Task: estimate the HSE06-D3(BJ)//r2SCAN+rVV10 result for the reaction O-H* + Sn(dmamp)2 → O-Sn(dmamp)* + Hdmamp (first ligand exchange; dmamp = 1-dimethylamino-2-methyl-2-propoxo) on hydroxylated (110) face of rutile SnO2 with 4.7 terminal OH and 4.7 bridging OH per nm² (1.29 nm² cell) (remark: not checked against measurements; sensitive to the slab's thickness).
Answer: energy change on going from the separated reactants to the separated products -0.94 eV and E_rxn at the most stable site found (separated products vs. separated reactants) -1.14 eV

Task: estimate the HSE06 result for the vacancy-Hf pair (Va_Y–Hf_Y) in cubic Y2O3 (in the lowest form on its migration path) (remark: a rival form or path lies close; not checked against measurements).
Answer: minimum principal component of the elastic dipole tensor, charge state -2, Fermi level at the valence band maximum (positive for expansion) -2.8 eV, intermediate principal double-force moment of the defect (elastic dipole, positive = expansive), charge -2, Fermi level at the top of the valence band 1.4 eV and largest principal elastic dipole component, q = -2, Fermi level referenced to and set at the VBM (positive sign for lattice dilation) 9.5 eV

Task: estimate the HSE06 result for Sb on Zn's site in ZnTe in F-43m (charge +1) (remark: from a small supercell, whose images affect the defect strongly).
Answer: Sb–Te interatomic distance (4 closest Te neighbours) 2.93 angstrom and Sb–Te stretching force constant for the 4 nearest Te neighbors 3.8 eV/Å²

Q: What does HSE06 on r2SCAN geometries give for H-doped anatase TiO2 (I41/amd) with 3.12% of the O sites substituted (1.8×10²¹ cm⁻³) (periodic array of neutral dopants, at the undoped r2SCAN lattice, no spin-orbit coupling) (remark: this method missed its lab check)?
A: The optical effective mass m*_opt from rigidly filling the undoped host's conduction band with as many electrons is 1.01 m_e and the bare plasma frequency ω_p of the pristine host under rigid-band n-type doping to the same carrier density is 1.58 eV.

Q: What does r2SCAN+rVV10 give for ZrO2 + 12.5 at.% Gd (cation basis), orthorhombic Pbca, antipolar, with 3.12% of O sites empty to balance the dopant charge (clamped to the polar phase's (001) plane at -2% biaxial strain, in its own lowest orientation, one quasi-random Zr28Gd4O62 cell)?
A: The ECN of Gd is 6.8, the mean bond distance of Gd to its bonded neighbours is 2.318 angstrom, the ECN of Zr is 6.6, the mean bond distance of Zr to its bonded neighbours is 2.139 angstrom, the ECN of O is 3.4 and the mean bond distance of O to its bonded neighbours is 2.151 angstrom.

Task: estimate the HISS result for interstitial H near the interface of pseudomorphic Al0.5Ga0.5N on GaN(0001) (6.3 Å into the Al0.5Ga0.5N from interface 1, the Ga face, (0001), of GaN against Al0.5Ga0.5N, bonded to 1 Ga + 1 N at charge +1, bonded to 2 Al + 1 Ga at charge -1) (remark: one site in one model; the H stays a proton, with its electrons on the stack's own atoms; its depth differs with its charge; the same calculation in HSE06 missed its lab check).
Answer: effective correlation energy U_eff at charge state 0 -1.79 eV

Task: estimate the rev-vdW-DF2//r2SCAN+rVV10 result for the etch step (*Si)3Si(OCH3) + H2O(g) → (*Si)2Si(OCH3)(OH) + *SiH (H2O breaking the Si-Si back bond) on Si(111) surface with each topmost Si atom bonded to one H atom (1.15 nm² cell) (remark: not checked against measurements).
Answer: energy of adsorption before reaction (negative = favourable) -0.27 eV and ΔE (separated reactants → product) 0.00 eV

Task: estimate the harmonic transition-state theory on optB88-vdW//rev-vdW-DF2 result for the reaction HCOOH* → HCO* + OH* on Ir(111) precovered with 3.1 acac per nm² (1.61 nm² cell, acac: acetylacetonate) (remark: the same calculation in rev-vdW-DF2 missed its lab check on clean surfaces' barriers; the layer rearranges into a lower form than its reference; the layer has a lower arrangement that the search missed; counts from the reactant's rearranged layer; the top may be too high, as its layer is in a higher form than the reactant's; the search may have missed a lower arrangement of the layer).
Answer: log10(k_f/s⁻¹) at 200 °C 0.5, log10(k_f/s⁻¹) at 300 °C 2.3 and log10(k_f/s⁻¹) at 400 °C 3.5

Q: What does RPBE//rev-vdW-DF2 give for H2 adsorbed on Ru(10-15) precovered with 1.8 dmbd per nm² (1.69 nm² cell, dmbd: 2,3-dimethylbutadiene) (remark: the same calculation in rev-vdW-DF2 missed its lab check on clean surfaces; an adsorbed state may be short-lived; it may split as it lands; the clean surface's cell may differ in width)?
A: The E_ads − E_ads(clean surface), positive if weaker is 0.08 eV.

Task: estimate the r2SCAN result for the vacancy-C pair (Va_N–C_B) in h-BN (at the measured lattice, charge -2, atom: N with 2 B at 1.44 to 1.49 Å and 1 C at 1.85 Å, 1.3 Å from the defect).
Answer: N Bader charge q (ground state) -1.78 e and change in N Bader charge relative to the perfect crystal 0.44 e

Task: estimate the r2SCAN on HSE06 geometries result for the Be-Be pair (Be_Si–Be_Si) in 4H-SiC (4H polytype, charge -1, spin 1/2, on the hexagonal site of Si and the hexagonal site of Si, about C1 symmetry, nucleus: Si with 4 C at 1.86 to 1.90 Å, 1.86 Å from the atom with the most spin) (remark: the isotropic part lacks core polarization).
Answer: A_iso(²⁹Si) 23.2 MHz and anisotropic ²⁹Si hyperfine constant b (A∥ = a + 2b) 0.81 MHz

Q: What does HISS give for V_O defect in amorphous In-Sn oxide, In/Sn = 1/1 (remark: a learned potential made the glass; not checked against measurements; some of its traps are shallow in r2SCAN, and may ionise in a larger cell)?
A: The std. dev. of the charge-state transition level ε(+2/0) over sites is 0.44 eV, the σ of ε(+2/0) over sites, after any downhill hop at each charge is 0.30 eV and the σ_sites of the +2/0 transition level, both charges at a single site is 0.30 eV.

Task: estimate the r2SCAN result for an In atom (bonded to 6 O; 2.34 Å from the defect) at an O vacancy (charge 0; the missing O was bonded to 1 In and 2 Ga; nearest metals Ga at 1.5 Å, Ga at 1.7 Å, In at 2.3 Å, In at 3.5 Å and In at 3.6 Å) in amorphous In-Ga mixed oxide with a molar In-to-Ga ratio of 1:1 (remark: such values missed their lab check, which had only other elements; a learned potential made the glass).
Answer: QCC C_Q for In-115 331 MHz and η (EFG) 0.43

Task: estimate the HSE06 ΔSCF result for a Ge atom (bonded to 1 Si at 2.40 Å and 2 Ge at 2.46 to 2.51 Å; 3.5 Å from the defect's centre; 3.2 Å into the Si0.5Ge0.5 from the interface) at a Ge vacancy (charge -2; 0.7 Å into the Si0.5Ge0.5 from the interface) in a stack of coherent Si0.5Ge0.5/Si(001) heterostructure with Si0.5Ge0.5 strained to the substrate (remark: atoms' shifts narrowly missed their lab check; one small model of the interface).
Answer: Ge 2p core-level shift (CLS) referenced to the same atom in the defect-free cell -0.95 eV

Q: What does RPBE//rev-vdW-DF2 give for the net deposition reaction 5Ti(CH3)Cl3(g) + 21SiH3Cl(g) = Ti5Si3(s) + 18SiH2Cl2(g) + 11H2(g) + 5CH4(g) (remark: this method missed its lab check, putting depositions too far uphill)?
A: The electronic energy of reaction is -3.24 eV, the Gibbs free energy change at 200 °C for gaseous reactants and products each at 1 bar is -6.14 eV, the Gibbs free energy change at 300 °C for gaseous reactants and products each at 1 bar is -6.79 eV and the Gibbs free energy change at 400 °C for gaseous reactants and products each at 1 bar is -7.43 eV.

Q: What does HISS give for a missing C atom near the SiO2/4H-SiC(11-20) interface (5.3 Å into the 4H-SiC from interface 1, at a site bonded to 4 Si) (remark: one site in one model; the same calculation in HSE06 missed its lab check)?
A: The effective correlation energy U_eff at charge state +1 is 0.08 eV, the effective correlation energy U_eff at charge state 0 is 1.28 eV and the effective correlation energy U_eff at charge state -1 is -0.13 eV.